| crystal | case | theory | remark | result |
|---|---|---|---|---|
| gaseous TeCl4⁺ | doublet, cation of: tellurium tetrachloride | ωB97X-D3(BJ) | - | zero-point energy 0.130 eV; ω_min (harmonic) 86 1/cm; highest harmonic frequency ω_max 443 1/cm |
| gaseous VCp⁻ | sextet, anion of: (cyclopentadienyl)vanadium | ωB97X-D3(BJ) | a ground state's spin is unsure | zero-point energy 2.217 eV |
| gaseous Zr(SMe)4⁻ | doublet, anion of: tetrakis(methanethiolato)zirconium | ωB97X-D3(BJ) | - | zero-point energy 4.220 eV |
| gaseous WClBr4⁻ | triplet, anion of: tetrabromochlorotungsten | ωB97X-D3(BJ) | - | zero-point energy 0.124 eV; ω_min (harmonic) 48 1/cm; highest harmonic frequency ω_max 391 1/cm |
| gaseous CoBr3 | name: cobalt tribromide | ωB97X-D3(BJ) | - | zero-point energy 0.074 eV |
| gaseous Ti(C5Me5)(OMe)⁻ | doublet, anion of: methoxo(pentamethylcyclopentadienyl)titanium | ωB97X-D3(BJ) | a ground state's spin is unsure; more diffuse functions might bind the anion more | zero-point energy 7.141 eV |
| gaseous W(PF3)2⁺ | quartet, cation of: bis(trifluorophosphine)tungsten | ωB97X-D3(BJ) | a ground state's spin is unsure | zero-point energy 0.602 eV |
| gaseous COS⁻ | doublet, anion of: carbonyl sulfide | ωB97X-D3(BJ) | the ion is at best metastable | zero-point energy 0.184 eV |
| gaseous SiEt2⁻ | doublet, anion of: diethylsilicon | ωB97X-D3(BJ) | - | zero-point energy 3.506 eV |
| gaseous SiF3(NH3) | name: amminetrifluorosilicon | ωB97X-D3(BJ) | - | zero-point energy 1.281 eV; ω_min (harmonic) 116 1/cm; highest harmonic frequency ω_max 3632 1/cm |
| gaseous AlMe2(dmae) | name: (2-dimethylaminoethoxo)dimethylaluminium | ωB97X-D3(BJ) | - | zero-point energy 5.962 eV |
| gaseous N2H2⁺ | doublet, cation of: diazene | ωB97X-D3(BJ) | - | zero-point energy 0.723 eV |
| gaseous TeH(SiMe3) | name: hydrido(trimethylsilyl)tellurium | ωB97X-D3(BJ) | - | zero-point energy 3.238 eV |
| gaseous Mo(O)H2⁻ | doublet, anion of: dihydridooxomolybdenum | ωB97X-D3(BJ) | a ground state's spin is unsure | zero-point energy 0.360 eV |
| gaseous VBr2⁺ | triplet, cation of: vanadium dibromide | ωB97X-D3(BJ) | - | zero-point energy 0.055 eV |
| gaseous nPrCOOH | name: butyric acid | ωB97X-D3(BJ) | - | zero-point energy 3.267 eV |
| gaseous In(OiPr)2⁺ | singlet, cation of: diisopropoxoindium | ωB97X-D3(BJ) | the ion is at best metastable | zero-point energy 5.340 eV |
| gaseous ScCp3⁻ | doublet, anion of: tris(cyclopentadienyl)scandium | ωB97X-D3(BJ) | - | zero-point energy 6.836 eV |
| gaseous BBr3(SMe2)⁺ | doublet, in loosely held pieces, cation of: tribromo(dimethyl sulfide)boron | ωB97X-D3(BJ) | DFT may falsely share the charge between the ion's pieces | zero-point energy 2.262 eV |
| gaseous Bi(NH2)3⁺ | doublet, cation of: triamidobismuth | ωB97X-D3(BJ) | - | zero-point energy 2.022 eV |
| gaseous SeH(NEtMe)⁺ | doublet, cation of: (ethylmethylamido)hydridoselenium | ωB97X-D3(BJ) | the ion is at best metastable | zero-point energy 3.250 eV |
| gaseous Rh(CO)(NH3)⁻ | singlet, anion of: ammine(carbonyl)rhodium | ωB97X-D3(BJ) | - | zero-point energy 1.222 eV; ω_min (harmonic) 82 1/cm; highest harmonic frequency ω_max 3611 1/cm |
| gaseous BF(NH2)2 | name: diaminofluoroborane | ωB97X-D3(BJ) | - | zero-point energy 1.645 eV; ω_min (harmonic) 276 1/cm; highest harmonic frequency ω_max 3755 1/cm |
| gaseous Zr(OiPr)3⁺ | singlet, cation of: triisopropoxozirconium | ωB97X-D3(BJ) | - | zero-point energy 8.078 eV |